DFT results

rev-vdW-DF2//r2SCAN+rVV10 gives the etch step *Ga + *OH + HF(g) + HF(g) → *Ga-F + HF(g) + H2O(g) (HF turning OH into H2O, with a second HF as the proton's relay, with its F going to Ga) on amorphous InGaZnO₄ with an OH coverage of 6.9 nm⁻² (simulation cell with a 1.16 nm² cross-section parallel to the surface) (remark: not checked against measurements; one patch of a glass that a learned potential made; the surface is metastable, as it has a lower form) a reaction energy from the separated reactants to the separated products of -0.36 eV and a most favorable ΔE_r among the sites examined, with reactants and products both at infinite separation of -0.35 eV.

rev-vdW-DF2 predicts that surface decomposition of SiClF₂* to SiClF* + F* on the Si termination of Mo₃Si(110) (remark: this method missed its lab check) has an activation energy from the adsorbed reactant of 0.68 eV.

HSE06 on r2SCAN+rVV10 geometries predicts that indium-doped wurtzite Ga₀.₇₅Sc₀.₂₅N (12.5% of cation sites) (zero stress, single Ga₃₀Sc₁₂In₆N₄₈ SQS, homogeneous polarization switching via the nonpolar h-BN-like phase) has a calculated band gap E_g (at the transition state) of 2.51 eV.

harmonic transition-state theory on optB88-vdW//rev-vdW-DF2 predicts that the dissociation step Al(N(CH₃)₂)Cl_ads → Al(N(CH₃)₂)_ads + Cl_ads at the Al/Ni-terminated (110) face of NiAl (remark: the same calculation in rev-vdW-DF2 missed its lab check on barriers) has a log10 k_fwd (s⁻¹) at 200 °C of 3.0, a log10 k_fwd (s⁻¹) at 300 °C of 4.9, a log10 k_fwd (s⁻¹) at 400 °C of 6.3 and a log10 of the backward rate constant in site⁻¹ s⁻¹ at 300 °C and unit coverages of 12.6.

DFT-r2SCAN predicts that an In atom (bonded to 6 O; 3.77 Å from the defect) at interstitial H (charge -1; as H on metal; nearest metals Zn at 1.6 Å, Ga at 1.8 Å, In at 3.1 Å, Ga at 3.2 Å and Ga at 3.2 Å) in amorphous In-Ga-Zn-O (In:Ga:Zn = 1:2:1) (remark: not checked against measurements; a learned potential made the glass; usually not the lowest form at this charge; without the cell's charged background, about 0.2 eV higher per unit of positive charge; with the core hole its sign may differ) has an initial-state In 1s core-level shift (CLS) from the mean In binding energy in the defect-free film of -0.53 eV and a defect-induced initial-state shift in the In 1s binding energy of the same atom of 0.21 eV.

transition-state theory on rev-vdW-DF2//r2SCAN+rVV10 gives the reaction O-H* + HfCp2Me2 → O-Hf(C5H5)2Me* + CH4 (HfCp2Me2 = bis(cyclopentadienyl)dimethylhafnium) on amorphous Ta₂O₅ with 4.7 OH/nm² (1.27 nm² periodic slab, gas held at 10 Pa) (remark: this method missed its lab check on sticking probabilities; one patch of a glass that a learned potential made; the saddle covers only part of the step; the slab has a lower form) an E_a(from adsorbed state, 250 °C) in the Arrhenius rate law of 0.25 eV, a decadic logarithm of the rate coefficient in s⁻¹ for reaction out of the adsorbed state at 250 °C of 10.1, a log10 k_r (reverse reaction, k_r in s⁻¹) at 250 °C of -9.0 and a log10 of the probability of reaction per gas-surface collision at 250 °C of 0.0.

r2SCAN on HSE06 geometries predicts that a Mo interstitial (Moᵢ) in diamond cubic elemental silicon (charge +1, spin 1/2, about C3v symmetry, nucleus: Si with 4 Si at 2.34 to 2.35 Å, 4.83 Å from the atom with the most spin) (remark: sensitive to the k-mesh) has a ∫(ρ↑ − ρ↓) dV over the atom's Voronoi cell of 0.046 electrons.

optB88-vdW//rev-vdW-DF2 gives the reaction between the adsorbates Al(CH₃CH(CH₂)CH₃) and H that leaves one Al adatom and surface-bound CH₃CH(CH₃)CH₃ on CoAl(110) terminated by aluminum and cobalt (remark: the same calculation in rev-vdW-DF2 missed its lab check) a barrier height from the separately adsorbed reactants of 1.92 eV.

RPBE//rev-vdW-DF2 predicts that Al(CH3CH(CH2)CH3)2(Me-amd) adsorbed on Al-terminated RuAl(100) (Me-amd: N,N'-dimethylacetamidinate) (remark: the same calculation in rev-vdW-DF2 missed its lab check) has an E_ads (negative if bound) of 0.28 eV and an E_f (vs. Al(s), CH₄(g), NH₃(g), H₂(g)) of 11.11 eV.

optB88-vdW//rev-vdW-DF2 gives cyclo[C(C(C)(CH₃))CHCHC(CH₃)CHCH]* → cyclo[C(C(C)(CH₃))CHCHC(CH₂)CHCH]* + H* on Ru(0001) (remark: the same calculation in rev-vdW-DF2 missed its lab check) an activation energy from the adsorbed reactant of 0.62 eV.

HSE06 + transition-state theory with r2SCAN prefactors predicts that V_O in amorphous In-Ga-Zn-O (In:Ga:Zn = 5:1:6 at. ratio) (S5 (162-atom structural model)) (remark: a learned potential made the glass; not checked against measurements) has an activation energy of the defect's diffusivity at charge +2, 100 to 400 °C of 1.06 eV and a log10 of the frequency factor D_0 for diffusion in cm²/s, charge +2, 100–400 °C of -1.2.

optB86b-vdW on r2SCAN geometries gives vacancy-assisted Mo migration in tungsten hemicarbide [P3̄1m] (on the W sublattice, in a pair with one W vacancy) (remark: not checked against measurements) a vacancy–solute binding energy, positive for attraction of 0.06 eV.

r2SCAN+rVV10 predicts that zinc blende GaN with Yb on 8.33% of the cation sites (stress-free, one quasi-random Ga44Yb4N48 cell) has a mean atomic charge of Ga from Bader analysis of 1.64 e, a mean atomic charge of Yb from Bader analysis of 1.92 e and a mean atomic charge of N from Bader analysis of -1.66 e.

r2SCAN+rVV10 gives MoF6 adsorbed on non-crystalline HfO₂ with an areal fluorine density of 6.7 atoms nm⁻² (cell footprint 1.19 nm²) (remark: includes a rearrangement of the surface; one patch of a glass that a learned potential made; the slab has a lower form) a difference in cell dipole moment, after minus before adsorption (positive if its positive end points outward) of -0.52 e Å, a zero-point vibrational energy correction to E_ads of 0.05 eV and a ΔS_ads (harmonic, 250 °C, 1 bar) of -192 J/(mol K).

RPBE on rescaled r2SCAN geometries gives B trapped at a vacancy in Rh [Fm-3m] (vacancies in equilibrium, under 1 bar each of B2H6 and H2, if no compound forms) (remark: not checked against measurements) a log10 of the boron solubility (atoms per host atom) at 100 °C of -5.9.

scalar-relativistic ωB97M-V predicts that an isolated pair of neutral Cs and Bi atoms (lowest electronic state found, spin-unrestricted) (remark: unlike r2SCAN's) has a twice the total spin projection (2S_z) at 0.7 Å of 4.

r2SCAN+rVV10 predicts that the band of the Ga-N stretch of NH3 bonded to Ga (3 modes per cell) on GaN(0001), with NH2 on three in four of the top Ga atoms and NH3 on the rest (1.0 nm² cell) (remark: the slab has an unscreened polarization field) has an avg. bond length (stretching bonds) of 1.997 angstrom, an axial component of the bond's Cartesian interatomic force constant of 7.1 eV/Å² and a share of the assigned vibration in the band of 68 %.

r2SCAN+rVV10 gives a Pca2_1 Hf₀.₅Zr₀.₅O₂ (111) slab in vacuum (8 cation layers) (polar c axis, alternating Hf/Zr planes, 4 × (O → 2 F) per 45 Å² surface cell on each side) (remark: not checked against measurements; includes the effect of the field from its faces' net charge) a surface excess energy per unit area, averaged over the top and bottom surfaces and referenced to the crystal and free HF and H₂O at 0 K of -0.765 J m⁻², an E − E_ref (ref.: bulk monoclinic P21/c with isolated HF and H₂O at 0 K) of -96.7 meV per cation and an oxygen-to-fluorine substitution energy of the bare film per O replaced by 2 F (reactant HF, byproduct H₂O, negative if favorable) of -1.786 eV.

DFT-HSE06 predicts that V_N near the Si₃N₄/Si(001) interface (2.4 Å deep in the a-Si₃N₄ layer measured from interface 1, bonded to 3 Si) (remark: one site in one model; one charge is only metastable; includes a wider rearrangement of the stack; not converged with the cell's size; this method missed its lab check; includes rebonding) has an offset ΔQ of the potential energy minima in the configuration coordinate diagram, +1/0 of 22.5 amu^½ Å.

PBE0-D3(BJ)//ωB97X-D3(BJ) predicts that the gas-phase dissociation Ti(NH2)3(NMe2) → Ti(NH2)2(NMe2) + NH2 (remark: not checked against measurements) has a BDE(0 K) of 3.57 eV.

r2SCAN+rVV10 gives NH₃ adsorbed on the clean NiSi(010) surface, indexed in the Pnma setting with b shortest (undissociated, 0.89 molecules/nm²) (remark: the thin slab distorts; the surface is metastable, as it has a lower form) a shortest bond length between an N atom of the adsorbate and an Si atom of the surface of 1.95 angstrom and a largest change in N-H bond length on adsorption of 0.010 angstrom.

r2SCAN on r2SCAN+rVV10 geometries predicts that the reaction Si-C + H2 → Si-H + H-C of one molecule with one Si-C bond in organosilicate glass (SiCOH) with CH2 as a quarter of its bridges (modelled as Si32C16O48H32) (at one 1.87 Å bond picked for a low product, with the attacked Si bonded to 2 O and 2 C, and the leaving C to 2 H and 2 Si at angles of 107°, 111° and 116° to the bond) (remark: the same calculation in r2SCAN+rVV10 missed its lab check on reaction energies; the glass is a bond-switching model) has a ΔE_rxn (vs. free molecule + empty glass, negative = favourable) of -0.08 eV.

DFT (LDA) gives TiO₂ (anatase, 8 f.u.) with Ti partially replaced by 1 Y and 1 V (lowest arrangement found, stress-free, space group Cmm2, the ideal anatase cell's axes a ≤ b, single domain at 0 K and fixed strain) (remark: the same calculation in r2SCAN+rVV10 missed its lab check; functionals give different space groups; the cell is polar, so this may be a frozen ferroelectric's response) an ε_r along a between E = −1 and +1 MV/cm of 75.1, a field-induced polarization along a at 1 MV/cm of 6.56 μC cm⁻² and an a-axis stored energy density U at 1 MV/cm of 2.88 J/cm³.

PBEsol ΔSCF on HSE06 geometries gives an O atom (bonded to 3 Al at 1.82 to 1.89 Å; 1.9 Å into the amorphous Al2O3 from the interface) in a stack of Al₂O₃ (amorphous) on (112̄0) ZnO (remark: atoms' shifts narrowly missed their lab check; one small model of the interface; includes this model's interface dipole) a ΔBE(O 1s) vs. the ZnO interior mean of 0.42 eV, an initial-state component of the oxygen 1s chemical shift from the mean peak position inside the ZnO of -0.67 eV and a final-state (relaxation) component of the O 1s chemical shift referenced to the mean peak position inside the ZnO of 1.09 eV.